DFT results

compound & space group & system & functional & remark & result \\
\hline
zinc-blende InP & F-43m, #216 & Vac$_\text{In}$-Si$_\text{In}$ pair, global-minimum configuration found for each charge state & DD-r2SCAN & - & lowest principal value of the elastic dipole (positive if it expands the crystal) (charge -1, Fermi level at the valence band top) -18.0 eV; middle principal value of the elastic dipole (positive if it expands the crystal) (charge -1, Fermi level at the valence band top) -14.0 eV; highest principal value of the elastic dipole (positive if it expands the crystal) (charge -1, Fermi level at the valence band top) -11.3 eV \\
the reaction SiH3Cl* → SiH3* + Cl* on Si-terminated TaSi2(10-12) precovered with 7.9 Br per nm² & - & 1.53 nm² cell & RPBE//rev-vdW-DF2 & not checked against measurements; the surface itself rearranges; an adsorbed state may be short-lived; the layer rearranges into a lower form than its reference; the layer has a lower arrangement that the search missed; may include a further rebuilding of the surface & reaction energy (each species adsorbed separately) 2.18 eV \\
a Si vacancy near the interface of pseudomorphic Ge on Si(001) & - & 4.8 Å into the Si from interface 1, at a site bonded to 4 Si & TASK & one site in one model; one charge is only metastable; the same calculation in HSE06 missed its lab check & transition level above valence band of Ge (0/-1) -0.29 eV; transition level above valence band of Ge (-1/-2) -0.27 eV \\
pre-reactive complex for the protonolysis reaction Nb(CH$_3$)$_3$Cl$_2$ + N$_2$H$_4$ → Nb(NH$_2$NH)(CH$_3$)$_3$Cl + HCl in the gas phase & - & spin multiplicity 1 & ωB97X-D3(BJ) & - & Nb-Cl distance (bond that the reaction breaks) 2.47 Å; Nb-Cl Mayer bond order (bond that the reaction breaks) 0.84; H-N distance (bond that the reaction breaks) 1.01 Å; H-N Mayer bond order (bond that the reaction breaks) 0.93; Nb-N distance (bond that the reaction forms) 2.30 Å; Nb-N Mayer bond order (bond that the reaction forms) 0.73 \\